Calculated properties

| formula | case | method | remark | result |
|---|---|---|---|---|
| surface reaction CH$_{3}$C(CH)O(ads) + O(ads) → CH$_{3}$C(C)O(ads) + OH(ads) on Pt(111) | - | r2SCAN+rVV10//rev-vdW-DF2 | not checked against measurements | reaction energy with each species adsorbed separately -0.03 eV |
| bare cubic TaN(100), distorted | etch step *NH2 + *NH → *N + NH3(g) (NH3 forming from NH2 and a neighbouring NH; once the site has reacted with 3 HCl), surface unit cell of 1.54 nm² | r2SCAN+rVV10 | not checked against measurements; its electronic state is in doubt; other bonds change too; the ideal slab's distortion is peculiar to this cell; the initial surface may have a lower form; the reference surface relaxed to a lower form | energy change of the step to separated products, at the best site found 0.99 eV |
| N$_{2}$H$_{4}$(a) → NH$_{2}$NH(a) + H(a) on Ru(0001) precovered with 1.3 hexafluoroacetylacetonato ligands/nm² | 1.59 nm² cell, hfac: hexafluoroacetylacetonate | rev-vdW-DF2 | not checked against measurements | reaction energy with each species adsorbed separately -0.41 eV |
| the reaction Mo(C6H6)2* + O* → Mo(C6H6)* + cyclo[CH(O)CHCHCHCHCH]* on Mo(111) | - | rev-vdW-DF2 | this method puts whole depositions too far uphill | reaction energy with each species adsorbed separately -3.04 eV |
| amorphous HfO$_{2}$ film surface carrying 6.7 fluorine atoms per nm² | etch step *HfF5 + *O + HF(g) + HF(g) → *HfF5-F + *O-H + HF(g) (HF splitting its H-F bond over HfF5 and O, with a second HF as the proton's relay), at a site where one Hf atom starts bonded to F at 1.89, F at 2.06, F at 2.09, F at 2.15, F at 2.16, O at 1.96 Å, 1.19 nm² cell | ωB97M-V//r2SCAN+rVV10 | not checked against measurements; an adsorbed atom ends beneath the surface; one patch of a glass that a learned potential made; one site of one small amorphous model; the surface is metastable, as it has a lower form | reaction energy from the separated reactants to the separated products, at the best site found -0.88 eV |
| the reaction MoI2* → MoI* + I* on Si-terminated Mo5Si3(110) | - | optB88-vdW//rev-vdW-DF2 | this method puts whole depositions too far uphill | reaction energy with each species adsorbed separately 0.56 eV |
| dissociation step *Rh(CH$_{2}$CHCH$_{2}$)$_{2}$(CH$_{2}$CHCH) → *Rh(CH$_{2}$CHCH$_{2}$)$_{2}$ + *CH$_{2}$CHCH on the (100) facet of Rh | - | rev-vdW-DF2 | this method puts whole depositions too far uphill; a bond is so stretched that an adsorbate may be little more than its pieces | reaction energy with each species adsorbed separately -0.37 eV |
| bare wurtzite ZnO(10-10) | etch step (*Cl)2(*O)2(*OH)Zn → the surface without it + ZnCl2(g) (ZnCl2 leaving; once the site has reacted with 2 HCl), 1.34 nm² cell | RPBE//r2SCAN+rVV10 | not checked against measurements | reaction energy ΔE with the products at infinite separation 1.65 eV |